First-principles data

## amorphous Al2O3 with 7.2 OH per nm², C atom (bonded to 3 H and O) of intact adsorbed SiMe3(OMe), coverage 0.90 per nm²
PBEsol ΔSCF on r²SCAN+rVV10 geometries results
remark: not checked against measurements; one small patch, and a learned potential made the glass; the surface is metastable, as it has a lower form
core-level C 1s binding-energy shift (relative to C bonded to 3 H and O in gaseous SiMe3(OMe)): -0.06 eV

## α-cristobalite SiO₂(101) surface with 4.9 single silanol groups per nm², C atom (in C2H9N2Si; bonded to 3 H and Si; one of 2 alike) of the adsorbed product of the step O-SiMe2(NMe2)* + N2H4 → O-SiMe2(NHNH2)* + HNMe2 (earlier: SiMe2(NMe2)2 binds at O-H and loses NMe2 as HNMe2), coverage = 0.61/nm2
PBEsol ΔSCF on r²SCAN+rVV10 geometries results
remark: not checked against measurements; the product may have lower forms
C 1s photoemission peak shift on the binding-energy scale, taking C coordinated to 3 H and one Si in vapor-phase SiMe2(NMe2)2 as zero: 0.47 eV

## Si(100)-(2×1):H,OH with one of each on every dimer and all OH along the same edge of the row, C atom (in C3H9Si; bonded to 3 H and Si; one of 3 alike) of the adsorbed product of the step O-H* + SiMe3(NMe2) → O-SiMe3* + HNMe2, coverage = 0.85/nm2
r²SCAN ΔSCF on r²SCAN+rVV10 geometries results
remark: not checked against measurements; the product may have lower forms
C 1s core-level shift (CLS) from the C site with 3 H and one Si as nearest neighbors in an isolated DMATMS molecule: -1.10 eV
C 1s core-level shift in the initial-state approximation, referenced to C bonded to 3 H and Si in gaseous Me3SiNMe2: 0.09 eV
final-state component of the C 1s CLS vs C bonded to 3 H and Si in Me3SiNMe2(g): -1.19 eV

## clean Cu(111) surface, C atom (in CO; bonded to O, and to Cu of the surface) of reacted Cr(CO)6 (split into C5CrO5 (on Cu) and CO (on Cu)), coverage = 1.14/nm2
r²SCAN ΔSCF on r²SCAN+rVV10 geometries results
remark: not checked against measurements; other products may be lower
C 1s BE shift (adsorbate-free surface WF added, ref. C bound to O and Cr in Cr(CO)₆ gas): -2.54 eV
initial-state part of the C 1s shift (relative to C bonded to O and Cr in gaseous Cr(CO)6, after adding the adsorbate-free surface's work function): 0.35 eV
final-state (screening) part of the C 1s shift (relative to C bonded to O and Cr in gaseous Cr(CO)6, after adding the adsorbate-free surface's work function): -2.89 eV